First-principles data

With a collision-limit estimate on PBE0-D3(BJ), we obtain for the gas-phase reaction WF6(NH2Me) → WF6 + MeNH2 (remark: not checked against measurements; at the collision or kT/h limit) an upper-bound log10 k(p→∞) at 400 °C, with k in s⁻¹ of 13.1.

Calculations on the reaction Si-CH3 + HCl → Si-Cl + CH4 of one molecule with one Si-CH3 bond in porous organosilicate glass (SiCOH) with two methyl groups to three Si (modelled as Si27C18O45H54) (at one 1.83 Å bond picked as typical, with the attacked Si bonded to 3 O and 1 C, and the leaving C to 3 H and 1 Si at angles of 110°, 110° and 112° to the bond) with PBE0-D3(BJ) on r²SCAN+rVV10 geometries (remark: barely checked against measurements; the glass is a bond-switching model; probably about 0.2 eV too low, to judge by coupled cluster on molecules) yield a transition state energy ETS (referenced to the free gas and pristine glass) of 1.75 eV and an activation energy Ea from the lowest-energy pre-reaction state at the bond of 2.11 eV.